P-6m2 WC(10-10) on Pm-3m SrTiO3(110) by r2SCAN+rVV10 with HSE06 band edges (remark: this method failed a lab check: a barrier's change between two metals on one substrate) → barrier height ΦBn 0.12 eV, barrier height ΦBp 3.22 eV
amorphous Ta0.7Mg0.3O2.05/gallium nitride by r2SCAN with hybrid band edges (remark: a learned potential made the glass; this method failed a lab check: barrier for electrons) → CBO (Ta0.7Mg0.3O2.05 relative to GaN) 1.554 eV
P-3m1 SrMg2N2(0001) on Fm-3m LaN(100) by r2SCAN+rVV10 with HSE06 band edges → valence band step from LaN to SrMg2N2 -0.62 eV, conduction band step from LaN to SrMg2N2 1.69 eV
largely disordered HfIr on amorphous HfO2 with 7 O/nm² between them by r2SCAN meta-GGA (remark: a learned potential made the glass; this method failed its lab check) → effective metal work function 3.934 eV
CoAl(110) on MoSi2(110) (molybdenum disilicide structure) by r2SCAN+rVV10 → work of separation (WoS) 4.14 J/m2, adhesion energy Wad (capped at twice the metal's surface energy) 4.14 J/m2, wetting angle 57 degrees, metal–substrate distance 2.14 angstrom
Pm-3m HfRu(100) deposited on P-42_1m barium triselenide (001) by r2SCAN+rVV10 → minimum distance across the interface d_min 2.63 angstrom, interface dipole (ID) -0.47 eV
Ir(001) on Al2O3(0001) (corundum structure) by r2SCAN+rVV10 (remark: this method failed a lab check: a work of adhesion's change between two substrates) → work of separation (WoS) 1.46 J/m2, adhesion energy Wad (capped at twice the metal's surface energy) 1.46 J/m2, wetting angle 126 degrees
In0.375Al0.625P/In0.4375Ga0.5625P on GaAs(110) by HSE06 with spin–orbit coupling → conduction band step from In0.375Al0.625P to In0.4375Ga0.5625P 0.065 eV, valence band step from In0.4375Ga0.5625P to In0.375Al0.625P -0.316 eV, calculated energy gap of In0.375Al0.625P 2.192 eV, calculated energy gap of In0.4375Ga0.5625P 1.942 eV
vertical germanium selenide/platinum diselenide heterostructure of monolayers by HSE06 with r2SCAN's spin-orbit shift → calculated energy gap of PtSe2 1.741 eV, calculated energy gap of GeSe 1.819 eV
In0.875Al0.125Sb/Cd0.625Mg0.375Se0.125Te0.875 on InSb(110) by HSE06 with spin–orbit coupling → valence band step from Cd0.625Mg0.375Se0.125Te0.875 to In0.875Al0.125Sb 0.932 eV, calculated energy gap of In0.875Al0.125Sb 0.216 eV, calculated energy gap of Cd0.625Mg0.375Se0.125Te0.875 1.647 eV
P6_3/mmc magnesium(0001) deposited on P-62m tantalum nitride (11-20) by r2SCAN+rVV10 → minimum distance across the interface d_min 2.09 angstrom
lanthanum monosulfide deposited on silicon(110) by r2SCAN meta-GGA → interfacial energy 1.05 J/m2
crystalline AgHf on top of amorphous alumina by r2SCAN meta-GGA (remark: a learned potential made the glass; this method failed its lab check) → effective metal work function 3.379 eV
P6_3/mmc molybdenum disulfide (0001) deposited on P3_121 boron oxide (01-11) by r2SCAN+rVV10 → work of interfacial separation 0.26 J/m2, minimum distance across the interface d_min 2.97 angstrom, interface dipole (ID) 0.03 eV
Sn replacing Al or In at the interface of In0.5Al0.5As grown on InP(001), 1.43×10¹⁴ per cm² by HSE06 hybrid DFT → relative energy (In site in bulk-like InP vs. main interface site) 0.14 eV, energy with respect to the main interfacial site when replacing indium in the first atomic layer of InP 0.09 eV, energy at the In site in the second atomic layer of In0.5Al0.5As relative to the main interface site 0.00 eV, relative energy (In site in bulk-like In0.5Al0.5As vs. main interface site) 0.02 eV
Ge replacing Al or Ga at the interface of AlAs grown on GaAs(001), 0.78×10¹⁴ per cm² by r2SCAN meta-GGA → E_seg (relative to bulk GaAs) 0.04 eV, E_seg (relative to bulk AlAs) -0.01 eV
interface of In0.375Al0.1875Ga0.4375Sb with Ga0.0625In0.9375As, pseudomorphic on AlSb(001) by HSE06 with spin–orbit coupling → conduction band step from In0.375Al0.1875Ga0.4375Sb to Ga0.0625In0.9375As -0.956 eV, valence band step from Ga0.0625In0.9375As to In0.375Al0.1875Ga0.4375Sb 0.509 eV, calculated energy gap of In0.375Al0.1875Ga0.4375Sb 0.592 eV, calculated energy gap of Ga0.0625In0.9375As 0.146 eV
R-3m bismuth selenide (0001) covered by P6/mmm hafnium diboride (0001) by r2SCAN+rVV10 with HSE06 band edges (remark: this method failed a lab check: a barrier's change between two metals on one substrate) → barrier height ΦBp 0.66 eV
Al(111) on KBr(110) (rock salt structure) by r2SCAN+rVV10 with HSE06 band edges → barrier height ΦBn 2.04 eV
F-43m TiPtGe(110) covered by P6_3/mmc carbon(0001) by r2SCAN+rVV10 with HSE06 band edges (remark: this method failed a lab check: a barrier's change between two metals on one substrate) → barrier height ΦBn 1.11 eV, barrier height ΦBp 0.39 eV
Pnma strontium hafnate (010) deposited on P-6m2 tungsten carbide (10-10) by r2SCAN+rVV10 (remark: this method missed its lab check) → ion-clamped dielectric constant of the film perpendicular to its plane 4.09
F-43m GaP(110) on F-43m AlAs(110) by r2SCAN+rVV10 with HSE06 band edges → valence band step from AlAs to GaP 0.03 eV
silver(001) on top of zinc blende-type boron arsenide (110) by r2SCAN+rVV10 → metal–substrate distance 2.17 angstrom
P6/mmm tantalum diboride (0001) deposited on Cm AlGa3N4(010) [wurtzite (11-20)] by r2SCAN+rVV10 (remark: this method failed a lab check: work of separation) → work of interfacial separation 3.00 J/m2